WC predicts that AlMg3Ba2 (space group R-3m) has a density of states within about 0.4 eV of the Fermi level of 0.823 states/eV per atom.

PBEsol gives the (11-20) KICl2 surface (space group P63/mmc) (10.0 Å thick film) an ionization energy of 6.0 eV.

LDA predicts that Ta on the Ti site in Ru3Nb2Ti (space group P4/mmm) (on 1 of 4 sublattice sites) has a density of states within about 0.4 eV of the Fermi level of 0.944 states/eV per atom.

vdW-DF predicts that the (110) CoMnVSi surface (space group F-43m) (7.9 Å thick film) has a work function of 4.4 eV.